DFT results

An N atom (in C6H18HfN3; bonded to 2 C and Hf, and to Ru of the surface) of the adsorbed product of the step Hf(NMe2)4 → Hf(NMe2)3* + NMe2* on 0.25 ML O(hcp)/Ru(0001)-(2×2) (coverage 0.99 per nm²) was studied in r²SCAN+rVV10 (remark: the product may have lower forms), where its shortest N–C bond length equals 1.47 Å, its max. N-C bond distance equals 1.48 Å, its bond distance R(N–Hf) equals 2.13 Å, its adsorbate–substrate bond distance d(N–Ru) equals 2.35 Å and its z coordinate relative to the highest non-hydrogen atom of the slab without adsorbate equals 1.3 Å.
Within r²SCAN+rVV10, an N atom (in C2H6HfN; bonded to 2 C and Hf) of the adsorbed product of the step O-H* + (O)2Hf(NMe2)2* → (O)3Hf(NMe2)* + HNMe2 (earlier: Hf(NMe2)4 binds at O-H and loses NMe2 as HNMe2, then the grafted group loses NMe2 as HNMe2 to another O-H) on hydroxylated monoclinic HfO2(-111), with 2.3 terminal OH and 2.3 bridging OH per nm² (coverage 0.76 per nm²) (remark: the product may have lower forms) is found to have a shortest N–C bond length of 1.44 Å, a max. N-C bond distance of 1.45 Å, a bond distance R(N–Hf) of 2.03 Å and a z coordinate relative to the highest non-hydrogen atom of the slab without adsorbate of 2.4 Å.
An N atom (bonded to 2 C and Hf) of intact adsorbed HfCp(NMe2)3 on Mo(110), with half a layer of O in threefold hollows (2×1) (coverage 0.89 per nm²) was studied in r²SCAN+rVV10 (remark: at best metastable, as a reacted form is lower), where its shortest N–C bond length equals 1.45 Å, its max. N-C bond distance equals 1.46 Å, its bond distance R(N–Hf) equals 2.09 Å and its z coordinate relative to the highest non-hydrogen atom of the slab without adsorbate equals 3.1 Å.